Calculations on D019 MoIr3 with N12 yield an average DOS within approximately ±0.2 eV of the Fermi level of 0.632 states/eV per atom.

Calculations on monoclinic InGa2AlN2P2 (space group Pm) with DFT-PBEsol yield a volume of 16.6 Å³ per atom.

With rev-vdW-DF2, we obtain for monoclinic W6S8Te3Se (space group Cm) a ΔHf of -0.64 eV per atom.

Calculations on a Rh dopant on a Ta site in orthorhombic ditantalum pentoxide (Ta2O5) (space group Pmmn) (25% Rh) with DFT-PBEsol (remark: doubtful) yield a total spin magnetic moment of the cell of 0.111 Bohr magnetons and a maximum local spin moment of 0.089 Bohr magnetons.

With evGW@r2SCAN, we obtain for orthorhombic Bi2SnO5 (space group Cmc21) a theoretical band-gap energy of 3.27 eV.

Calculations on tetragonal La4SnPbGe4 (space group P4/m) with PET-MAD-S 1.6 (machine-learned potential) yield a G_VRH of 28.71 GPa, an E_Hill of 73.28 GPa, a largest normal-mode wavenumber at the simulation cell's Brillouin-zone center of 204.7 cm-1, an E_mix (ref. La2SnGe2 and La2PbGe2, both P4/mbm) of 0.594 meV atom⁻¹, a Hill-averaged Poisson ratio of 0.276 and a longitudinal sound velocity vl (polycrystalline) of 3.569 km/s.

With DFT-PBEsol, we obtain for CeIrGe3 (space group I4mm) a magnetization M of 0.11 μ_B/atom.

Calculations on a (10-11) film of Ti4Mo3 (about 11 Å thick ({433} on the underlying cubic axes), with Ta for the outermost Ti) with HSEsol yield an average DOS within approximately ±0.2 eV of the Fermi level of 0.937 states/eV per atom.

Calculations on MoRu4Co (space group P-6m2) with hybrid DFT (HSE06) (remark: doubtful: it includes the strain energy of another functional's geometry) yield a ΔHf of 0.15 eV per atom.

Calculations on monoclinic Li5CaZn5Sn (space group Cm) with DFT (r2SCAN) yield a bulk modulus K of 34 GPa.

With r2SCAN+D3(BJ), we obtain for a (100) slab of monoclinic TiGeO4 (space group C2/m) (14.0 Å film) a theoretical band-gap energy of 2.38 eV.

Calculations on a (010) slab of orthorhombic Ca2CdSb2 (space group Cmc21) (8.6 Å film) with PET-MAD-S 1.6+D3(BJ) (machine-learned potential) yield a specific surface energy of 0.81 J m⁻².

Calculations on a sheet of PtSn2V2Se10 (space group Cm) (2 layers) with r2SCAN+rVV10 (remark: not the ground state) yield an average DOS within approximately ±0.2 eV of the Fermi level of 0.297 states/eV per atom, a DOS spin polarization near EF of 60.68 % and a maximum local spin moment of 1.448 Bohr magnetons.

With SevenNet-l3i5+D3(BJ) (machine-learned potential), we obtain for monoclinic Ca2Ag2Te2ICl (space group C2/m) a ΔHf of -1.24 eV per atom.

With DFT (r2SCAN), we obtain for a (110) slab of tetragonal BaAu2 (space group I41/amd) (4.7 Å film) an average distance from each atom to its closest neighbor of 2.938 Å, a z_max − z_min of the slab's atomic positions of 2.987 Å and a shortest interatomic distance d_min of 2.759 Å.

With DFT (LDA), we obtain for a (100) film of YMnSiN (about 7 Å thick (on the ordered crystal's own axes), with Ni for the outermost Mn) a magnetization M of 0.19 μ_B/atom.

With hybrid DFT (HSE06), we obtain for the neutral Al vacancy (site 2 of 2) in tetragonal WRu4Al3 (space group I4/mmm) (32-atom cell) an average DOS within approximately ±0.4 eV of the Fermi level of 0.372 states/eV per atom.

Calculations on the neutral W vacancy (next to 2 S and 4 Se) in monoclinic TaW3S5Se3 (space group Pm) (24-atom cell) with rVV10 (remark: doubtful: the average over energy may be far from the value at the Fermi level itself, and can even change the other way) yield an average DOS within approximately ±0.4 eV of the Fermi level of 0.178 states/eV per atom.

With DFT-PBEsol, we obtain for a Pb dopant on a Tl site in hexagonal thallium monobromide (TlBr) (space group P63/mmc) (1 in 18) (remark: doubtful) a substitutional energy of 0.95 eV.

Calculations on Al substituting for Zn (site 1 of 4) in Ti3NbZn8 (space group P3m1) (1 in 24) with DFT (r2SCAN) yield an average DOS within approximately ±0.4 eV of the Fermi level of 0.526 states/eV per atom, a DOS spin polarization near EF of -22.92 %, a total spin magnetic moment of the cell of 12.62 Bohr magnetons and a maximum local spin moment of 1.228 Bohr magnetons.

Calculations on the (100) surface of CaBiS2Br (space group C2/m) (13.2 Å film) with rSCAN (remark: doubtful: it includes the strain energy of another functional's geometry) yield a specific surface energy of 0.35 J m⁻².

Calculations on the neutral La vacancy in tetragonal LaZrGe (space group I4/mmm) (30-atom cell) with r2SCAN+SOC yield an average DOS within approximately ±0.4 eV of the Fermi level of 1.068 states/eV per atom.

Calculations on the neutral Ge vacancy (next to 4 Si) in monoclinic Ge3Si4C3 (space group Cm) (30-atom cell, from the pure elements) with DFT (r2SCAN) (remark: doubtful: two programs disagree under PBEsol) yield a ΔEf of 0.26 eV.

Calculations on a Mn dopant on an Ag site in tetragonal AgAlSiSe4 (space group I-4) (1 in 5) with DFT (r2SCAN) yield a total spin magnetic moment of the cell of 4 Bohr magnetons and a maximum local spin moment of 3.987 Bohr magnetons.